First-principles data

With PET-OMAD-S (machine-learned potential), we obtain for orthorhombic N3NbTaV [No. 38] a bulk modulus of 307 GPa.

With DFT-PBEsol, we obtain for ScInAl2N4 [P2/m] a bulk modulus of 223 GPa.

Calculations on orthorhombic Al4O10TiZr [No. 38] with DFT (r2SCAN) yield a bulk modulus of 187 GPa.

With MACE-MPA-0 (machine-learned potential), we obtain for tetragonal C3NNb2Ti2 [No. 139] a bulk modulus of 294 GPa.